Crystal, System, Theory, Remark, Activation barrier from the separately adsorbed reactants [eV]
the reaction H2* + F* → HF* + H* on Al-terminated RuAl(100), -, rev-vdW-DF2, this method missed its lab check; the top lies below the separated reactants or products, 1.42
the reaction CH3CH(C)NCHC* + O* → CH3C(C)NCHC* + OH* on Ni(111), -, RPBE//rev-vdW-DF2, -, 1.00
reaction of adsorbed MoO₂Cl₂ with adsorbed Si to give adsorbed MoO₂Cl and adsorbed SiCl on Mo(110) pre-covered with 10.7 Si atoms per nm², surface cell area 1.12 nm², RPBE//rev-vdW-DF2, an adsorbed state may be short-lived; the surface itself rearranges, 0.81
step in which adsorbed H₂O and adsorbed Cl react to give adsorbed HCl and adsorbed OH on Ru(0001), -, r²SCAN+rVV10//rev-vdW-DF2, "the same calculation in rev-vdW-DF2 missed its lab check; only an estimate, as no saddle converged; the top lies below the separated reactants or products", 1.54
step in which adsorbed NH₃ and adsorbed Cl react to give adsorbed NH₂ and adsorbed HCl on W(110), -, RPBE//rev-vdW-DF2, "only an estimate, as no saddle converged", 1.79
the reaction Rh(C2H4)2(acac)* + H* → Rh(C2H4)2* + Hacac* on Rh(111), "Hacac: acetylacetone (enol), acac: acetylacetonate", optB88-vdW//rev-vdW-DF2, "the same calculation in rev-vdW-DF2 missed its lab check; only an estimate, as no saddle converged", 0.93
surface step SiH₄* + Br* ⟶ SiH₃* + HBr* on tetragonal MoSi₂(112) terminated by Si, -, r²SCAN+rVV10//rev-vdW-DF2, the same calculation in rev-vdW-DF2 missed its lab check, 1.40
the reaction SiCH3* + H* → CH4* + Si* on Si-terminated NiSi2(111), -, rev-vdW-DF2, this method missed its lab check, 1.83